Simulation summary

crystal	system	functional	remark	result
Ru(OH)_ads on ruthenium (10-15)	-	r2SCAN+rVV10//rev-vdW-DF2	the same calculation in rev-vdW-DF2 missed its lab check	formation energy referenced to solid Ru and gas-phase H2O and H2 -0.69 eV
V_Si near the interface of a pseudomorphic Si0.75Ge0.25 epilayer on Si(001)	4.8 Å into the Si0.75Ge0.25 from interface 1, at a site bonded to 4 Si, Fermi level at the VBM of Si0.75Ge0.25, against Si	HSE	one site in one model; includes a wider rearrangement of the stack; not checked against measurements	formation energy of the 0 charge state 3.68 eV; formation energy of the -2 charge state 4.87 eV
S on O's site near the interface of amorphous Al2O3 on monolayer MoS2	1.0 Å into the amorphous Al2O3 from interface 1, at a site bonded to 3 Al, Fermi level at the VBM of monolayer MoS2, against orthorhombic S8 and O2 molecules	r2SCAN+rVV10	one site in one model; includes a wider rearrangement of the stack; not converged with the cell's size; not checked against measurements	formation energy of the +2 charge state 2.45 eV; formation energy of the +1 charge state 2.91 eV
CH3O(ads) on Al3Ta(110) with Al termination	-	rev-vdW-DF2	this method missed its lab check	energy of formation from CH4(g), H2O(g) and H2(g) -0.44 eV